Simulation summary

Q: What does r²SCAN shifted to the HSE06 gap give for NaLa(SeO4)2 [P-1]?
A: The direct absorption onset at α = 1 μm⁻¹ is 6.41 eV, the calculated absorption edge offset above Eg is 0.55 eV, the direct absorption onset at α = 10 μm⁻¹ is 6.91 eV, the direct optical absorption coefficient α at λ = 589 nm is 0.00 per μm and the ideal solar cell efficiency η (thickness L = 0.5 μm, direct absorption) is 0.0 %.

Task: estimate the r²SCAN+rVV10 shifted to the HSE06 gap result for C12H32Se2Si4 [No. 2].
Answer: direct absorption onset at α = 1 μm⁻¹ 4.84 eV, calculated absorption edge offset above Eg 0.32 eV, direct absorption onset at α = 10 μm⁻¹ 6.56 eV, direct optical absorption coefficient α at λ = 589 nm 0.00 per μm and ideal solar cell efficiency η (thickness L = 0.5 μm, direct absorption) 0.0 %